First-principles data

r2SCAN predicts that a substitutional phosphorus impurity at the nitrogen site (P(N)) in beta-Si3N4 (6h N site, neutral, P relaxed off the site) has a minimum phosphorus–silicon separation within the combined coordination environment of P and its starting site of 2.08 Å, a longitudinal spring constant between phosphorus and its nearest silicon atom among the neighbors of its relaxed and initial positions of 17.7 eV/Å², a P–Si distance for the 2nd to 3rd nearest Si atoms among the neighbors of P and of its initial site of 2.10 Å and a longitudinal force constant between P and each of the 2nd to 3rd nearest Si atoms neighboring it or its starting site of 16.8 eV/Å².